First-principles data

At the GFN1-xTB (tight binding) level, ordered Si0.75Ge0.25 in P-4m2 shows a V/N of 22.6 Å3/atom.